DFT-PBEsol gives the (110) surface of FePd4 [I4/m] (4.3 Å film) a DOS near EF (about ±0.2 eV) of 1.244 states/eV per atom, a spin polarization near EF of -58.69 % and a max. atomic spin moment ms of 3.308 μ_B.